DFT results

According to r2SCAN meta-GGA, hexagonal O1 Pb3 Zr5 (space group No. 193) has a L* (CIELAB colour) of 74, a redness (a*) of 1, a b* of -1 and a C* of 2.

At the r2SCAN meta-GGA level, tetragonal Al2 Fe2 Ir1 Mn2 Ni1 (space group No. 115) shows a formation energy from the elements of -0.36 eV atom⁻¹.

According to r²SCAN+rVV10, monoclinic C12H16Cl2N4Ni (space group No. 14) has an electron mass 9° off the c-axis of 13 m0, a me* along b of 29 m0 and a conduction-band effective mass 9° off the bc-plane normal of 41 m0.

At the r2SCAN meta-GGA level, rhombohedral Au4 Cu1 Sc1 Zn2 (space group No. 166) shows a Fermi-level density of states g(EF) in the presence of SOC of 0.33 per eV per atom.

At the r2SCAN meta-GGA level, orthorhombic Pd6 Y1 Zn5 (space group No. 65) shows an ε2^inter(0.5 eV) of 61, an ε2^inter(0.75 eV) of 44, an ε2^inter(1 eV) of 31, an ε2^inter(1.25 eV) of 29, an ε2^inter(1.5 eV) of 23 and an ε2^inter(2 eV) of 14.

According to r2SCAN meta-GGA, Ni2Si (space group Cmcm) has an EFG tensor eigenvalue Vzz for Si of -1.40 ×10²¹ V/m² and a ηQ(Si) of 0.23.

At the r²SCAN+rVV10 level, triclinic I10 Pt1 Y6 (space group No. 2) shows an elastic constant C11 of 45.1 GPa, an elastic constant C12 of 10.1 GPa, an elastic constant C13 of 9.9 GPa, an elastic constant C22 of 49.8 GPa, an elastic constant C23 of 10.9 GPa and an elastic constant C33 of 43.8 GPa.

According to r2SCAN meta-GGA, CaMg2Cu2Sn2 (space group R-3m) has an ε2^inter(0.5 eV) of 4.8, an ε2^inter(0.75 eV) of 2.6, an ε2^inter(1 eV) of 1.6, an ε2^inter(1.25 eV) of 8.4, an ε2^inter(1.5 eV) of 11 and an ε2^inter(2 eV) of 21.

At the r2SCAN meta-GGA level, tetragonal Dy1 Ni1 Sb2 (space group No. 129) shows a mean atoms-in-molecules (AIM) basin volume for Dy of 17.1 Å3, a mean atoms-in-molecules (AIM) basin volume for Ni of 14.3 Å3 and a mean atoms-in-molecules (AIM) basin volume for Sb of 28.4 Å3.

At the r2SCAN meta-GGA level, hexagonal Al1 Be3 Ta2 (space group No. 194) shows an abs. cross section per particle volume (small sphere in water, 400–700 nm) of 13 μm²/μm³ and an abs. cross section per particle volume (small sphere in water, 700–1350 nm) of 5.1 μm²/μm³.

According to r²SCAN + spin-orbit coupling, Cs3AsS4 (space group I-43m) has a ΔSO of 0.031 eV, a valence-band spin splitting Δv of 0.00 meV and a spin-orbit-induced spin splitting in the conduction band of 0.00 meV.

At the r2SCAN meta-GGA level, monoclinic ordered AgGa0.25Al0.75 (space group No. 12) shows an ε1 at 633 nm of -17 and an ε2 at 633 nm of 18.